compound  system  method  remark  result
elementary step SiH3N(CH3)2* ⟶ N(CH3)2* + SiH3* on CoSi2(111) (Si termination) precovered with 6.3 CH2CHCH2/nm²  lateral cell area: 1.12 nm²  RPBE//rev-vdW-DF2  the barrier may be too high, as the path starts above the reactants' lowest state; the surface itself rearranges; the layer rearranges into a higher form than its reference, and a lower one may exist; the search may have missed a lower arrangement of the layer; the barrier may be too low, as DFT didn't follow the whole path; a lower path may have been missed  ETS − E(gas-phase reactant) 8.90 eV
reaction HI* → H* + I* on Ru(0001) precovered with 2.9 tmm per nm²  1.02 nm² cell, tmm: trimethylenemethane  rev-vdW-DF2  this method missed its lab check on clean surfaces' barriers; any barrier to entering the layer is left out  ETS − E(gas-phase reactant) -0.03 eV
MoOCl4* → MoCl4* + O* over Si-terminated Mo3Si(110) in the presence of 5.9 CH3 per nm²  lateral cell area: 1.35 nm²  RPBE//rev-vdW-DF2  the layer rearranges into a higher form than its reference, and a lower one may exist  ETS − E(gas-phase reactant) 1.55 eV; transition-state destabilisation relative to the clean surface, both energies referenced to the gas (positive = less stable) 2.74 eV
SiH4* → SiH3* + H* on Ni/Si-terminated NiSi(111) with 1.9 (Cp) per nm² already adsorbed  lateral cell area: 1.54 nm²  rev-vdW-DF2  this method missed its lab check on clean surfaces' barriers; the surface itself rearranges; any barrier to entering the layer is left out  ETS − E(gas-phase reactant) -0.24 eV
reaction Rh(acac)(cod)* → Rh(cod)* + acac* on Rh(111) precovered with 23.5 B per nm²  1.57 nm² cell, acac: acetylacetonate, cod: 1,5-cyclooctadiene  optB88-vdW//rev-vdW-DF2  the same calculation in rev-vdW-DF2 missed its lab check on clean surfaces' barriers; the layer has a lower arrangement that the search missed; the barrier may be far too high, as the path may not begin at the reactant's lowest pose; the saddle has no imaginary mode on a rigid slab; the surface itself rearranges; the search may have missed a lower arrangement of the layer; DFT didn't follow the whole path; the saddle is mainly another motion than the bond's breaking  ETS − E(gas-phase reactant) -2.26 eV
reaction Ir(acac)(CO)2* → Ir(CH3C(O)CC(CH3)O)(CO)2* + H* on Ir(211) precovered with 5.5 H per nm²  1.82 nm² cell, acac: acetylacetonate  rev-vdW-DF2  this method missed its lab check on clean surfaces' barriers; the barrier may be far too high, as the path may not begin at the reactant's lowest pose  ETS − E(gas-phase reactant) -2.16 eV; transition-state destabilisation relative to the clean surface, both energies referenced to the gas (positive = less stable) 1.16 eV
reaction Mo((CH3)3CN)2(N(CH3)2)2* → Mo(CH3C(CH2)(CH3)N)((CH3)3CN)(N(CH3)2)2* + H* on Mo(321) precovered with 1.8 (CH3)3CN per nm²  lateral cell area: 1.67 nm²  rev-vdW-DF2  this method missed its lab check on clean surfaces' barriers  ETS − E(gas-phase reactant) -3.11 eV; transition-state destabilisation relative to the clean surface, both energies referenced to the gas (positive = less stable) 0.97 eV
HBr* dissociation to Br* + H* on Br-precovered (7.2 nm⁻²) Al-terminated Al3Ta(110)  lateral cell area: 1.4 nm²  optB88-vdW//rev-vdW-DF2  the same calculation in rev-vdW-DF2 missed its lab check on clean surfaces' barriers; the layer has a lower arrangement that the search missed; the surface itself rearranges; may include a further rebuilding of the surface; any barrier to entering the layer is left out; the saddle is mainly another motion than the bond's breaking  ETS − E(gas-phase reactant) 0.06 eV
reaction Cu(P(CH3)3)(acac)* → Cu(acac)* + P(CH3)3* on Al-terminated θ-CuAl2(001) precovered with 16.4 H per nm²  1.83 nm² cell, acac: acetylacetonate  rev-vdW-DF2  this method missed its lab check on clean surfaces' barriers; the saddle has no imaginary mode on a rigid slab; the surface itself rearranges; the layer rearranges into a higher form than its reference, and a lower one may exist; may include a further rebuilding of the surface  ETS − E(gas-phase reactant) -1.18 eV
decomposition of IrF6* to IrF5* + F* over Al/Ir-terminated IrAl(110) in the presence of coadsorbed CH3 (6.8 nm⁻²)  lateral cell area: 1.02 nm²  rev-vdW-DF2  this method missed its lab check on clean surfaces' barriers; the saddle has no imaginary mode on a rigid slab; any barrier to entering the layer is left out  ETS − E(gas-phase reactant) -3.77 eV
WO2F2* → WO2F* + F* on O-precovered, Si-terminated tetragonal WSi2(112) (4.8 O/nm²)  lateral cell area: 1.24 nm²  optB88-vdW//rev-vdW-DF2  the same calculation in rev-vdW-DF2 missed its lab check on clean surfaces' barriers; the barrier may be too high, as the path starts above the reactants' lowest state; the saddle has no imaginary mode on a rigid slab; the surface itself rearranges; any barrier to entering the layer is left out  ETS − E(gas-phase reactant) -2.99 eV
Al(CH3CH(CH2)CH3)3* → Al(CH3CH(CH2)CH3)2* + CH3CH(CH2)CH3* over NiAl(110), Al/Ni-terminated, at 1.8 preadsorbed PF3 per nm²  lateral cell area: 1.64 nm²  optB88-vdW//rev-vdW-DF2  the same calculation in rev-vdW-DF2 missed its lab check on clean surfaces' barriers; the saddle has no imaginary mode on a rigid slab  ETS − E(gas-phase reactant) -1.42 eV
MoOCl4* dissociation to MoOCl3* + Cl* on the (112) face of Si-terminated tetragonal MoSi2 carrying 6.5 CH3 per nm²  lateral cell area: 1.24 nm²  rev-vdW-DF2  this method missed its lab check on clean surfaces' barriers; the layer has a lower arrangement that the search missed; the barrier may be too high, as the path starts above the reactants' lowest state; the surface itself rearranges; the layer rearranges into a higher form than its reference, and a lower one may exist; may include a further rebuilding of the surface; any barrier to entering the layer is left out  ETS − E(gas-phase reactant) -0.91 eV
reaction TiCpCl3* → TiCpCl2* + Cl* on Al-terminated γ-TiAl(110) precovered with 3.7 CH3CH(CH2)CH3 per nm²  lateral cell area: 1.37 nm²  r2SCAN+rVV10//rev-vdW-DF2  the same calculation in rev-vdW-DF2 missed its lab check on clean surfaces' barriers; the barrier may be too high, as the path starts above the reactants' lowest state; the surface itself rearranges; the energy of spin polarization is rev-vdW-DF2's; the layer rearranges into a higher form than its reference, and a lower one may exist; may include a further rebuilding of the surface; the slab's lower magnetic state isn't used  ETS − E(gas-phase reactant) 0.17 eV
reaction Al(CH3)2Cl* → Al(CH3)Cl* + CH3* on Al/Sc-terminated Al3Sc(111) precovered with 2.5 Me-amd per nm²  2.03 nm² cell, Me-amd: N,N'-dimethylacetamidinate  RPBE//rev-vdW-DF2  the layer rearranges into a higher form than its reference, and a lower one may exist  ETS − E(gas-phase reactant) 1.75 eV
elementary step SiH2Cl2* → SiHCl2* + H* on RuSi(110) (CsCl structure, Ru/Si termination) precovered with 14.4 Si nm⁻²  lateral cell area: 0.97 nm²  RPBE//rev-vdW-DF2  -  ETS − E(gas-phase reactant) 1.02 eV